Calculated properties

Formula  Symmetry  Case  Functional  Remark  E_f [eV atom⁻¹]
TaV2W3  P4/mmm, no. 123  -  r²SCAN  -  -0.06
Eu2IrPt3  R-3m, no. 166  -  r²SCAN  -  -0.96
HfZrAg  P4/mmm, no. 123  -  r2SCAN+SOC  doubtful: it includes the strain energy of another functional's geometry  -0.11
Zr2WTiTe8  C2/m, no. 12  atomically thin sheet, layer number N = 1  PET-OMat-S (machine-learned potential)  doubtful: it includes the strain energy of another functional's geometry  -0.56
CrGe2  Pnma, no. 62  -  PET-OMat-S (machine-learned potential)  -  0.03
Ir2AuSi2  I4/mmm, no. 139  -  GGA-PBEsol  -  -0.49
HfGeTe  P4/nmm  -  rev-vdW-DF2  doubtful: it includes the strain energy of another functional's geometry  -0.65
B8P2As2Bi3Sb  Pm, no. 6  -  HSE  -  0.36
Mg2PtPd3  Cmmm, no. 65  -  optPBE-vdW  doubtful: it includes the strain energy of another functional's geometry  -0.60
HfZrSn  Pnma, no. 62  -  r2SCAN+SOC  doubtful: it includes the strain energy of another functional's geometry  -0.45
La3Y3P2S4  Cm  -  GGA-PBEsol  -  -2.03
W2AlInO8  P-3m1, no. 164  -  SOGGA11  -  -1.61
Nb3C2  P4/mbm, no. 127  -  HSE  -  -0.30
Ca2Cu2Ga  Immm, no. 71  -  MACE-MPA-0 (machine-learned potential)  -  -0.29
Hg2ZnSeTe2  Cm, no. 8  -  MS1  doubtful: it includes the strain energy of another functional's geometry  -0.31
Ti5Cr3N8  P4mm, no. 99  -  r²SCAN  -  -1.51
TiSTe  P2/m, no. 10  -  rVV10  -  -1.04
ThSe  Pm-3m  -  HSE  doubtful: it includes the strain energy of another functional's geometry  -1.58
RhCo5Ni  R3m  -  N12  doubtful: it includes the strain energy of another functional's geometry  0.07
PtPd4Bi  C2/m, no. 12  -  MS0  doubtful: it includes the strain energy of another functional's geometry  -0.14
Rb2PdBr4Cl2  I4/mmm  -  DFT-LDA  doubtful: it includes the strain energy of another functional's geometry  -1.30
Zn3SiGe2C3S3  P31m, no. 157  -  PET-OMat-S (machine-learned potential)  -  -0.03
LiLuS2  I41/amd, no. 141  -  HSE  -  -2.00
Rh2Si  Pnma, no. 62  -  SCAN+rVV10  doubtful: it includes the strain energy of another functional's geometry  -0.81
LaSc5Zn4  P4/mmm  -  MACE-MPA-0 (machine-learned potential)  -  -0.28
KMgAgSe2  P2/c, no. 13  -  GGA-PBEsol  -  -0.88
CdGe2O5  P-1  -  SOGGA  doubtful: it includes the strain energy of another functional's geometry  -1.60
Nb2Ni  I4/mcm, no. 140  -  GGA-PBEsol  -  -0.18
RuPdO4  Cmmm, no. 65  -  mBEEF  doubtful: it includes the strain energy of another functional's geometry  -0.92
KOsF6  R-3, no. 148  -  vdW-DF-C09  -  -2.30
La6RhTe2  P-62m, no. 189  -  r²SCAN  -  -1.02
MnFe4PdNi4  P4mm, no. 99  -  SCAN+rVV10  doubtful: it includes the strain energy of another functional's geometry  -0.14